Computed values

| compound | system | method | remark | -1/-2 CTL relative to the Si0.75Ge0.25 VBM [eV] |
|---|---|---|---|---|
| near-interfacial silicon vacancy in a SiO2/Si0.75Ge0.25 heterostructure ((001) orientation, Si0.75Ge0.25 strained in plane to match silicon) | in the Si0.75Ge0.25, 0.6 Å away from interface 2, site bonded to 2 oxygen and 2 silicon atoms | r2SCAN meta-GGA | one site in one model; a metastable level in HSE06; includes a wider rearrangement of the stack; not converged with the cell's size; the same calculation in HSE06 missed its lab check | 0.48 |